Task: estimate the PET-OMAD-S (machine-learned potential) result for Ag2HgGeS4 (I-4).
Answer: ΔH_f -0.24 eV per atom

Q: What does DFT (PBEsol) give for InGa4N4Sb (Imm2)?
A: The DOS within ~0.4 eV of E_F is 0.101 states/eV per atom.

Q: What does HSE06 hybrid DFT give for a neutral La vacancy (next to 3 Sb and 3 Te) in La6BiSb3Te2 (P-1) (36-atom cell)?
A: The DOS within ~0.4 eV of E_F is 0.234 states/eV per atom.

Task: estimate the r2SCAN meta-GGA result for Ga7As5Sb2 (Imm2).
Answer: calculated largest E_g near the Fermi energy 0.230 eV and calculated E_LUMO − E_HOMO 0.230 eV

Task: estimate the PBEsol+SOC result for the (110) surface plane of V2MoMn (Fm-3m) (6.2 Å film).
Answer: electron work function 4.83 eV

Task: estimate the TASK result for the (100) surface of Fe2PdNi2 (P4/mbm) (10.1 Å film).
Answer: DOS within ~0.2 eV of E_F 0.532 states/eV per atom, spin polarisation near the Fermi level -53.50 % and largest local spin magnetic moment μ_spin 3.367 μB

Q: What does HSE06 hybrid DFT give for the (0001) surface plane of Cu2Sn3 (R-3c) (7.9 Å film)?
A: The electron work function is 3.88 eV.

Task: estimate the r2SCAN meta-GGA result for the (100) surface plane of Cs2PdHgCl6 (I4/mmm) (11.1 Å film).
Answer: ionization energy 6.20 eV

Q: What does DFT (PBEsol) give for MnAgAl2 (P4/mmm)?
A: The DOS within ~0.2 eV of E_F is 0.487 states/eV per atom, the average band velocity magnitude at E_F is 3.945 10⁵ m/s, the spin polarisation near the Fermi level is -29.52 %, the shear modulus (VRH average) is 48.78 GPa, the VRH Young's modulus is 129.4 GPa and the elastic modulus C11 is 256.5 GPa.

Task: estimate the HSE06 hybrid DFT result for the (001) surface plane of GdRuO4 (P2_1/c) (3.6 Å film) (remark: not the ground state).
Answer: electron affinity (EA) 4.05 eV

Task: estimate the r2SCAN+D3(BJ) result for Te substituting for Sb (next to 3 Ga and 1 In) in InGa3PSb3 (Amm2) (1 in 12).
Answer: calculated largest E_g near the Fermi energy 0.310 eV and calculated E_LUMO − E_HOMO 0.000 eV

Q: What does AM05 give for the (110) surface plane of LaTa2Fe3 (P4/mmm) (4.3 Å film) (remark: doubtful: it includes the strain energy of another functional's geometry)?
A: The specific surface energy is 1.96 J/m².

Q: What does WC give for SrMnF5 (C2/c) (remark: not the ground state)?
A: The largest local spin magnetic moment μ_spin is 3.641 μB.

Task: estimate the BEEF-vdW result for a neutral In-site vacancy in InBi3Te4 (I4/mmm) (40-atom cell, from the pure elements) (remark: doubtful: it includes the strain energy of another functional's geometry).
Answer: defect formation energy 0.09 eV

Task: estimate the HSE06+D3(BJ) result for a two-dimensional crystal of In2Ga4Te5Se (Cm) (2 layers).
Answer: calculated VBM–CBM gap 1.92 eV

Task: estimate the r2SCAN+SOC result for Au3Zn5Cu3 (Cm) (remark: doubtful: it includes the strain energy of another functional's geometry).
Answer: alloy formation enthalpy from the C2/m parent compounds Au3Cu8 and Au3Zn8 -53.69 meV/atom

Task: estimate the vdW-DF-cx result for Zr2V3Al (R-3m).
Answer: ΔH_f -0.11 eV per atom

Q: What does DFT (PBEsol) give for the (010) surface plane of AuCuNi3Sn2 (Cm) (5.9 Å film)?
A: The calculated VBM–CBM gap is 0.00 eV.

Task: estimate the DFT (PBEsol) result for a Fe-on-Ir substitution in IrGe4 (P3_121) (1 in 6).
Answer: DOS within ~0.4 eV of E_F 0.280 states/eV per atom

Q: What does HSE12s give for a sheet of Bi5SbS3Te6 (remark: doubtful)?
A: The ionization energy is 5.48 eV.

Q: What does DFT (PBEsol) give for neutral Ca on the Pt site in Ca2Pt3Cu (R-3m) (24-atom cell, from the pure elements)?
A: The defect formation energy is 2.22 eV.

Q: What does PET-OMat-S (machine-learned potential) give for a neutral Rh-site vacancy in Rh2PdSb (I4/mmm) (32-atom cell, from the pure elements)?
A: The defect formation energy is 0.17 eV.

Task: estimate the AM05 result for the (010) surface plane of ordered Mg0.2Hg0.8Te (R3m) (9.2 Å film).
Answer: ionization energy 5.13 eV

Task: estimate the r2SCAN meta-GGA result for Rb4GeO4 (P-1).
Answer: theoretical density 4.169 g/cm3, ⟨d_NN⟩ 2.212 angstrom, lattice parameter a 6.892 angstrom, unit-cell parameter b 7.019 angstrom, unit-cell edge length c 9.368 angstrom and avg. distance from Ge to its 4 NNs 1.786 angstrom

Task: estimate the DFT (PBEsol) result for a Ru-on-Co substitution (next to 6 Co, 2 Pd and 4 Pt) in Co5Pt2Pd (I4/mmm) (1 in 20).
Answer: DOS within ~0.4 eV of E_F 1.203 states/eV per atom, spin polarisation near the Fermi level -51.82 %, M_tot per cell 38.22 μB and largest local spin magnetic moment μ_spin 1.885 μB

Q: What does BEEF-vdW give for neutral Ti on the Al site in TiCoAl (Cmcm) (36-atom cell, from the pure elements) (remark: doubtful: it includes the strain energy of another functional's geometry)?
A: The defect formation energy is 0.92 eV.

Task: estimate the DFT-LDA result for the (100) surface plane of Cs2HgClBr3 (Immm) (10.9 Å film).
Answer: ionization energy 5.49 eV

Task: estimate the GAM result for the (010) surface of MoAs2 (C2/m) (4.9 Å film) (remark: doubtful: it includes the strain energy of another functional's geometry).
Answer: specific surface energy 1.16 J/m²

Task: estimate the r2SCAN meta-GGA result for the (10-10) surface plane of SrCaGe (P-62m) (6.9 Å film).
Answer: electron work function 2.47 eV

Task: estimate the HISS result for the (010) surface plane of Ni3AgSn3 (Cm) (8.2 Å film).
Answer: calculated VBM–CBM gap 0.00 eV

Q: What does r2SCAN meta-GGA give for HfS2 (Fd-3m)?
A: The lattice parameter a is 10.36 angstrom.

Task: estimate the PBEsol+D3 result for a neutral Al-site vacancy (site 4 of 5) in GaAl5P2As4 (P3m1) (48-atom cell, from the pure elements) (remark: doubtful: it includes the strain energy of another functional's geometry).
Answer: defect formation energy 4.66 eV